[r²SCAN] O-deficient site (V_O) with 2 H added, close to the a-Al₂O₃/a-SiO₂ interface, z = 5.2 Å into amorphous Al₂O₃, with z = 0 at interface 1 (remark: one site in one model; a metastable level in HSE06; the glass itself may hold the carrier; the passivant doesn't stay bonded at the defect; the same calculation in HSE06 missed its lab check): transition level above valence band of amorphous Al2O3 (+1/0) = 0.85 eV
[HSE] Ge monovacancy near the interface between Al₂O₃ and Ge(001), in Ge, 3.3 Å from interface 1 (upper Ge(001) face in contact with Al₂O₃), site coordinated by 4 Ge (remark: one site in one model; one charge is only metastable; not converged with the cell's size; this method missed its lab check): transition level above valence band of amorphous Al2O3 (-3/-4) = 3.27 eV, transition level below conduction band of amorphous Al2O3 (-3/-4) = 2.17 eV
[HSE] interstitial Ga near the a-Al₂O₃/a-InGa₃Zn₂O₈ interface, 1.3 Å into the amorphous InGa3Zn2O8 from interface 1, bonded to 4 O at charge +3, bonded to 1 Ga + 3 O at charge +1 (remark: one site in one model; one charge is only metastable; includes a wider rearrangement of the stack; the defect moves or rebonds away from this site; not converged with the cell's size; an unsure charge correction; this method missed its lab check): transition level above valence band of amorphous Al2O3 (+3/+1) = 3.17 eV, transition level below conduction band of amorphous Al2O3 (+3/+1) = 2.27 eV